Simulation summary

According to r²SCAN, an O atom (bonded to 2 In and 1 Zn; 3.76 Å from the defect) at an O vacancy (charge +2; the missing O was bonded to 1 In, 1 Ga and 1 Zn; nearest metals Zn at 2.2 Å, Ga at 3.0 Å, Zn at 3.4 Å, In at 3.4 Å and Zn at 3.4 Å) in a-InGaZnO$_{4}$ (low density, 5.24 g/cc) (remark: such values missed their lab check; a learned potential made the glass; the structure isn't a minimum in HSE06; includes a lasting rearrangement of the glass) has a quadrupole coupling C_Q of ¹⁷O of 4.67 MHz and a field-gradient asymmetry η of 0.49. According to r2SCAN with semicore states, an O atom (bonded to 3 In and 1 Ga at 1.88 to 2.35 Å) (the higher in coupling of 2 such) in amorphous ternary oxide containing indium and gallium in a mole ratio of 2 to 1 (defect-free, quenched sample 2) (remark: such values missed their lab check; a learned potential made the glass) has a quadrupole coupling C_Q of ¹⁷O of 3.38 MHz. At the LAK on r2SCAN geometries level, an O atom (bonded to 2 Ga; 3.89 Å from the defect) at an O vacancy (charge +2; the missing O was bonded to 1 Ga and 2 Zn; nearest metals Ga at 1.8 Å, Zn at 2.6 Å, Zn at 3.0 Å, Zn at 3.3 Å and Zn at 3.5 Å) in amorphous InGaZnO_x (In/Ga/Zn molar ratio 1/3/6) (remark: such values missed their lab check; a learned potential made the glass; includes a lasting rearrangement of the glass) shows a quadrupole coupling C_Q of ¹⁷O of -4.90 MHz. According to r²SCAN, an O atom (bonded to 2 Ga and 1 Zn; 3.77 Å from the defect) at an O vacancy holding two H (charge +2; as one H on metal and a hydroxyl; the missing O was bonded to 3 Ga; nearest metals Ga at 1.8 Å, Ga at 1.9 Å, Ga at 2.2 Å, Ga at 3.4 Å and Ga at 3.7 Å) in amorphous ternary oxide containing gallium and zinc in a mole ratio of 5 to 1 (remark: such values missed their lab check; a learned potential made the glass) has a quadrupole coupling C_Q of ¹⁷O of 5.73 MHz and a field-gradient asymmetry η of 0.85. According to r²SCAN, an O atom (bonded to 3 Ga; 3.75 Å from the defect) at interstitial H (charge -1; as a hydroxyl; nearest metals Ga at 2.4 Å, Ga at 2.5 Å, Ga at 2.5 Å, Ga at 2.8 Å and In at 2.9 Å) in amorphous ternary oxide containing indium and gallium in a mole ratio of 1 to 1 (remark: such values missed their lab check; a learned potential made the glass; it may ionize in a larger cell; metals trap two of the electrons, and in HSE06 such forms are almost never as stable as charge +1; includes a lasting rearrangement of the glass) has a quadrupole coupling C_Q of ¹⁷O of 4.65 MHz and a field-gradient asymmetry η of 0.42. According to LAK on r2SCAN geometries, an O atom (bonded to 1 In, 1 Ga and 2 Zn; to 1 In, 1 Ga and 1 Zn without the defect; 3.96 Å from the defect) at an O vacancy holding two H (charge +2; as one H on metal and a hydroxyl; the missing O was bonded to 2 In and 2 Zn; nearest metals In at 2.0 Å, Zn at 2.5 Å, In at 2.8 Å, Zn at 3.1 Å and Zn at 3.5 Å) in amorphous InGaZnO_x (In/Ga/Zn molar ratio 1/1/2) (remark: such values missed their lab check; a learned potential made the glass) has a quadrupole coupling C_Q of ¹⁷O of -2.53 MHz. At the HSE06 on r2SCAN geometries level, an O atom (bonded to 3 In and 1 Zn at 1.94 to 2.33 Å) in amorphous In-Ga-Zn oxide (In:Ga:Zn = 3:1:2) (defect-free, quenched sample 1) (remark: such values missed their lab check; a learned potential made the glass) shows a quadrupole coupling C_Q of ¹⁷O of 1.76 MHz. According to HSE06 on r2SCAN geometries, an O atom (bonded to 1 In and 3 Zn at 1.94 to 2.20 Å) (the higher in coupling of 2 such) in amorphous InGaZnO_x (In/Ga/Zn molar ratio 1/1/4) (defect-free, quenched sample 1) (remark: such values missed their lab check; a learned potential made the glass) has a quadrupole coupling C_Q of ¹⁷O of 2.73 MHz. At the LAK on r2SCAN geometries level, an O atom (bonded to 1 In and 2 Zn; 3.86 Å from the defect) at interstitial H (charge -1; as H on metal; nearest metals Zn at 1.7 Å, Zn at 1.8 Å, In at 2.2 Å, Zn at 3.3 Å and Zn at 3.3 Å) in amorphous In-Zn oxide (In:Zn = 1:1) (remark: such values missed their lab check; a learned potential made the glass; usually not the lowest form at this charge; includes a lasting rearrangement of the glass) shows a quadrupole coupling C_Q of ¹⁷O of 3.66 MHz. At the r²SCAN level, an O atom (bonded to 1 Ga and 2 Zn; 3.22 Å from the defect) at an O vacancy (charge +2; the missing O was bonded to 1 Ga and 2 Zn; nearest metals Zn at 2.4 Å, Zn at 2.5 Å, Ga at 2.7 Å, In at 2.9 Å and Ga at 3.4 Å) in amorphous InGaZnO_x (In/Ga/Zn molar ratio 5/1/3) (remark: such values missed their lab check; a learned potential made the glass) shows a quadrupole coupling C_Q of ¹⁷O of 5.51 MHz and a field-gradient asymmetry η of 0.22. According to LAK on r2SCAN geometries, an O atom (bonded to 3 Ga; 3.94 Å from the defect) at an O vacancy holding two H (charge +2; as one H on metal and a hydroxyl; the missing O was bonded to 1 Ga and 3 Zn; nearest metals Ga at 1.7 Å, Zn at 2.1 Å, Zn at 2.2 Å, Zn at 2.7 Å and Ga at 3.0 Å) in amorphous InGaZnO_x (In/Ga/Zn molar ratio 1/3/2) (remark: such values missed their lab check; a learned potential made the glass; includes a lasting rearrangement of the glass) has a quadrupole coupling C_Q of ¹⁷O of 3.55 MHz. According to LAK on r2SCAN geometries, an O atom (of a hydroxyl; neighbours Ga at 1.86 Å (which has 4 O), Zn at 2.02 Å (5 O); H at 0.969 Å; 0.97 Å from the defect) at interstitial H (charge +1; as a hydroxyl; nearest metals Ga at 2.3 Å, Zn at 2.5 Å, Ga at 2.5 Å, Ga at 2.5 Å and Zn at 2.8 Å) in amorphous InGaZnO_x (In/Ga/Zn molar ratio 1/4/1) (remark: such values missed their lab check; a learned potential made the glass) has a quadrupole coupling C_Q of ¹⁷O of 7.24 MHz and a field-gradient asymmetry η of 0.88. At the HSE06 on r2SCAN geometries level, an O atom (bonded to 1 In and 2 Ga; 3.09 Å from the defect) at an O vacancy holding two H (charge 0; as two H on metals; the missing O was bonded to 2 In, 1 Ga and 1 Zn; nearest metals Zn at 1.9 Å, Ga at 2.1 Å, In at 2.5 Å, In at 3.1 Å and In at 3.6 Å) in amorphous InGaZnO_x (In/Ga/Zn molar ratio 3/2/1) (remark: such values missed their lab check; a learned potential made the glass; the sign means little, as η is near 1) shows a quadrupole coupling C_Q of ¹⁷O of 4.19 MHz. At the LAK on r2SCAN geometries level, an O atom (bonded to 1 Ga and 2 Zn; 3.94 Å from the defect) at an O vacancy holding one H (charge +1; as H on metal; the missing O was bonded to 1 Ga and 2 Zn; nearest metals Ga at 1.9 Å, Zn at 2.0 Å, Zn at 2.6 Å, Zn at 2.8 Å and Zn at 2.9 Å) in amorphous ternary oxide containing gallium and zinc in a mole ratio of 1 to 5 (remark: such values missed their lab check; a learned potential made the glass; includes a lasting rearrangement of the glass) shows a quadrupole coupling C_Q of ¹⁷O of 4.48 MHz. According to HSE06 on r2SCAN geometries, an O atom (bonded to 3 In and 1 Zn; 3.77 Å from the defect) at interstitial H (charge -1; as a hydroxyl; nearest metals In at 2.6 Å, In at 2.6 Å, Zn at 2.7 Å, Zn at 2.8 Å and Zn at 3.0 Å) in amorphous In-Ga-Zn oxide (In:Ga:Zn = 2:1:2) (remark: such values missed their lab check; a learned potential made the glass; it may ionize in a larger cell; metals trap two of the electrons, and in HSE06 such forms are almost never as stable as charge +1; includes a lasting rearrangement of the glass) has a quadrupole coupling C_Q of ¹⁷O of -2.12 MHz. At the r²SCAN level, an O atom (bonded to 3 In; 3.22 Å from the defect) at interstitial H (charge -1; as a hydroxyl; nearest metals In at 2.5 Å, In at 2.7 Å, Zn at 2.7 Å, In at 2.8 Å and Ga at 3.0 Å) in amorphous InGaZnO_x (In/Ga/Zn molar ratio 2/1/1) (remark: such values missed their lab check; a learned potential made the glass; metals trap two of the electrons, and in HSE06 such forms are almost never as stable as charge +1; includes a lasting rearrangement of the glass) shows a quadrupole coupling C_Q of ¹⁷O of 5.25 MHz and a field-gradient asymmetry η of 0.68. According to r2SCAN with semicore states, an O atom (bonded to 2 In, 1 Ga and 2 Zn at 1.97 to 2.60 Å) in amorphous In-Ga-Zn oxide (In:Ga:Zn = 2:2:1) (defect-free, quenched sample 3) (remark: such values missed their lab check; a learned potential made the glass) has a quadrupole coupling C_Q of ¹⁷O of -2.45 MHz. At the LAK on r2SCAN geometries level, an O atom (bonded to 1 In, 1 Ga and 2 Zn; 3.82 Å from the defect) at interstitial H (charge +1; as a hydroxyl; nearest metals Zn at 2.4 Å, Zn at 2.5 Å, Zn at 2.6 Å, In at 2.8 Å and In at 3.6 Å) in amorphous In-Ga-Zn oxide (In:Ga:Zn = 4:2:3) (remark: such values missed their lab check; a learned potential made the glass; includes a lasting rearrangement of the glass) shows a quadrupole coupling C_Q of ¹⁷O of -1.25 MHz.